| Formula | Symmetry | Theory | Remark | ΔH$_{mix}$ relative to Pd$_{3}$Ag$_{2}$Sb (Cmmm) and Pd$_{3}$Cu$_{2}$Sb (Cmmm) [meV/atom] |
|---|---|---|---|---|
| AgCu$_{3}$Pd$_{6}$Sb$_{2}$ | #8 | r2SCAN | doubtful: it includes the strain energy of another functional's geometry | 12.36 |